DFT results

We ran HSE on a C dopant on an O site neighboring a C dopant on an O site (C_O–C_O) in orthorhombic HfO2 (Pca21) (charge -1, spin 1/2, on the O site with 4 Hf at a mean 2.18 Å and the O site with 4 Hf at a mean 2.18 Å, about C1 symmetry, nucleus: Hf with 6 O at 2.04 to 2.26 Å and 1 C at 2.45 Å, 3.55 Å from the atom with the most spin, mean of 2 alike) (remark: hardly checked against measurements for such a metal; the electron may be partly the host's own; the orbital term is left out, and may be large; the isotropic part lacks core polarization) and found that its isotropic hyperfine coupling constant of ¹⁷⁷Hf is 85.4 MHz and its ¹⁷⁷Hf anisotropic hyperfine parameter b (A∥ = a + 2b) is 5.80 MHz.